r²SCAN predicts that Er2O7Pd2 [No. 227] has a ΔHf of -2.2 eV per atom.
optB86b-vdW gives ordered SnSe0.5S0.5 [No. 8] a computed VBM–CBM gap of 0.6 eV.
r²SCAN predicts that a (10-10) slab of ordered Ba1.5Sr1.5LuIrO6 [No. 155] has a surface energy per unit area of 1.3 J/m2.
r²SCAN predicts that a (10-110) slab of As2Ba4Br [No. 166] has a r²SCAN adsorption energy E_ads of molecularly adsorbed NH3 of -0.65 eV.
HSE06 predicts that AsGe2O12RbSr2Y2 [No. 142] has a computed minimum direct band gap of 4.92 eV, a computed energy gap including spin-orbit interaction of 4.91 eV, a density ρ of 4.85 g/cm³ and an energy relative to competing phases of 40 meV/atom.
r²SCAN predicts that a (0001) slab of CuTe [No. 160] has a surface energy per unit area of 0.1 J/m2.
HSE06 predicts that ordered Sr0.5Ca0.5I2 [No. 19] has a computed minimum direct band gap of 4.80 eV and a computed energy gap including spin-orbit interaction of 4.49 eV.
r2SCAN+rVV10 gives a (101) slab of Pt2Rh [No. 139] a surface energy per unit area of 2.5 J/m2.
r²SCAN gives a (100) slab of BaCaGe2Ni3 [No. 51] (non-spin-polarized) a surface energy per unit area of 1.1 J/m2.
HSE06 (on a learned potential's structures, which DFT didn't relax again where its forces were small, with any size correction from that potential's own relaxations, and in HSE06's lattice) predicts that alpha-quartz GeO2 [No. 154] (ion: H, by: interstitial, directions: 1) has a lowest barrier to long-range interstitial H migration with the HSE06 hybrid functional of 0.35 eV.
r²SCAN gives Hf3N4Na2 [No. 166] a shear modulus of elasticity of 41 GPa and a Young's modulus of elasticity of 106 GPa.
r²SCAN predicts that AlB2BiO6 [No. 163] has a density ρ of 5.75 g/cm³, an energy relative to competing phases of 9 meV/atom and an E_coh per atom of 5.98 eV per atom.
r²SCAN gives a (103) slab of IrO12ScW2Y2 [No. 4] (on: cation) a H2O adsorption energy at a metal or metalloid cation site of -1.81 eV, a NH3 adsorption energy at a metal or metalloid cation site of -2.32 eV and an adsorption energy difference (H2O minus NH3) at a metal or metalloid cation site of 0.52 eV.
r2SCAN+D4 predicts that ScTe3 [P3m1] has a volume of 31 Å^3/atom.
RPBE predicts that the (11-22) surface of LiV2Te3 [P6322] (slab: large) has a DFT (RPBE) adsorption energy for H* of -0.27 eV.
r²SCAN predicts that the (111) surface of Y7Ni22 [Fm-3m] has a surface energy per unit area of 1.9 J/m2.